Simulation summary

PET-OMat-S (machine-learned potential) predicts that NiCo<sub>2</sub>B (Pnma, orthorhombic) ((001) in-plane biaxial strain of +1.5%) has an energy relative to the unstrained cell of 3.944 meV/atom and a mean in-plane stress, positive in tension of 4.449 GPa. PET-OMat-S (machine-learned potential) predicts that ZrVSi<sub>2</sub> (Pmn2<sub>1</sub>, orthorhombic) (remark: without LO-TO splitting) has a top optical phonon of 423 cm-1.